With a collision-limit estimate on ωB97M-V//PBE0-D3(BJ), we obtain for the gas-phase reaction ZrBr2 → ZrBr + Br (remark: not checked against measurements; a ground state's spin is unsure; spin-orbit coupling is treated only roughly) a log10 of an upper bound on the high-pressure rate constant in s⁻¹ (200 °C) of -33.7, a log10 of an upper bound on the high-pressure rate constant in s⁻¹ (300 °C) of -25.1 and a log10 of an upper bound on the high-pressure rate constant in s⁻¹ (400 °C) of -19.0.
With r²SCAN, we obtain for a Zn atom (neighbours O at 1.89, 1.91 and 1.92 Å; H at 1.83 Å; nearest metal Zn at 2.69 Å; 1.83 Å from the defect) at interstitial H (charge 0; as H on metal; nearest metals Zn at 1.8 Å, Zn at 1.8 Å, Zn at 2.6 Å, Zn at 2.7 Å and Zn at 3.1 Å) in amorphous Ga-Zn oxide (Ga:Zn = 1:5) (remark: a learned potential made the glass; the structure isn't a minimum in HSE06; the isotropic part lacks core polarization; this form is never the stable one in HSE06) an isotropic ⁶⁷Zn hyperfine coupling of -33.0 MHz, a principal ⁶⁷Zn hyperfine value (smallest in size) of -19.9 MHz, a principal ⁶⁷Zn hyperfine value (middle in size) of -37.4 MHz and a principal ⁶⁷Zn hyperfine value (largest in size) of -41.9 MHz.
With CCSD(T)//ωB97X-D3(BJ), we obtain for the reaction WSCl2(g) + e⁻ → WCl2⁺(g) + S⁻(g) + e⁻ (remark: not checked against measurements; a ground state's spin is unsure) a thermochemical threshold energy at 0 K of 11.51 eV.
With ωB97X-D3(BJ), we obtain for gaseous MoF4 (name: molybdenum tetrafluoride) a Hirshfeld charge on the Mo atom of 1.01 e, a Hirshfeld charge on each F atom of -0.25 e, a Hirshfeld spin population on the Mo atom of 1.60 and a Hirshfeld spin population on each F atom of 0.10.
Calculations on I substituting for one Co atom 1.9 Å beneath the (0001) surface of ferromagnetic Co with rev-vdW-DF2 (remark: this method missed its lab check on pure metals) yield a substitution energy (I taken from gaseous HI minus ½ H2, Co returned to ferromagnetic solid Co) of 3.09 eV and a segregation energy (from the like site 4.0 Å deep, negative if this site is favored) of 0.28 eV.
With GGA-PBEsol, we obtain for Sn4As3 (tin arsenide) [R-3m] (crystal structure from r2SCAN) (remark: without dispersion, so weakly bound layers or chains may lie too far apart) a mean Fermi velocity of 9.35 ×10⁵ m/s.
With ωB97M-V/SMD//B3LYP-D4, we obtain for the intermediate in the aqueous cleavage of the Al-N bond of Al(OH)2(H2O)-NHAl(OH)2(H2O) (a cluster model of AlN) by H2PO4⁻ (3 further explicit waters, etchant at 1 mol/L, a path on which the metal first binds the new group; at this point: with the bond whole and a new group other than water on the metal) a Al-N Wiberg bond order (bond to the leaving group) of 0.44, an intrinsic atomic orbital charge on the central Al of 1.47 e and an intrinsic atomic orbital charge on the leaving N of -1.05 e.
With CCSD(T)//ωB97X-D3(BJ), we obtain for the gas-phase dissociative electron attachment e⁻ + BCl(OtBu) → BCl⁻ + OtBu (remark: not checked against measurements) a thermochemical threshold energy at 0 K of 4.25 eV.
With harmonic transition-state theory on rev-vdW-DF2, we obtain for the reaction Ru(Me-amd)2(CO)2* + O* → Ru(Me-amd)2(CO)* + CO2* on Ru(0001) (Me-amd: N,N'-dimethylacetamidinate) (remark: this method missed its lab check on barriers; only an estimate, as no saddle converged) a log10 of the forward rate constant in s⁻¹ (200 °C, per site at unit coverages) of -0.3, a log10 of the forward rate constant in s⁻¹ (300 °C, per site at unit coverages) of 1.9, a log10 of the forward rate constant in s⁻¹ (400 °C, per site at unit coverages) of 3.5 and a log10 of the backward rate constant in s⁻¹ (300 °C, per site at unit coverages) of 3.6.
With LDA, we obtain for an uncharged 180° domain wall in an NbOI2-type monolayer of NbOI2 (at +4% strain along the metal-oxygen chain axis with the other axis held, started within a pair of chains, two walls per 2 cells) (remark: not checked against measurements; the wall may be at a saddle, and functionals differ widely) a wall energy (negative if stripes are preferred) of 1.28 meV/Å and a peak polar displacement between the walls as a share of the uniform layer's of 0.99.
Calculations on the reaction O-H* + ZrCp(NMe2)3 → O-Zr(C5H5)(NMe2)2* + HNMe2 (ZrCp(NMe2)3 = (cyclopentadienyl)tris(dimethylamido)zirconium) on amorphous HfO2 with 6.7 OH per nm² (1.19 nm² cell, gas at 10 Pa) with transition-state theory on ωB97M-V//r2SCAN+rVV10 (remark: r2SCAN+rVV10 missed its lab check on sticking probabilities; an upper limit; no saddle was found; one patch of a glass that a learned potential made) yield a log10 of the reaction probability per collision (250 °C) of 0.0.
Calculations on the reaction [CHO2]* + Ru(tmm)(CO)3 → [CHO2]Ru(tmm)(CO)2* + CO (Ru(tmm)(CO)3 = tricarbonyl(trimethylenemethane)ruthenium) at a full inhibitor layer of HCOOH (bound by HCOOH + OH* → CHO2* + H2O; 4.1 per nm²), less one molecule per cell, on a-SiO2 (4.1 OH/nm²) (slab cell with a surface area of 1.45 nm²) with r2SCAN+rVV10 (remark: an unconfirmed saddle; one patch of a glass that a learned potential made; the slab has a lower form) yield a Bader charge of the reacting O atom at the transition state of -1.20 e, a Bader charge of the reacting Ru atom at the transition state of 0.89 e and a Bader charge of the reacting C atom at the transition state of 1.13 e.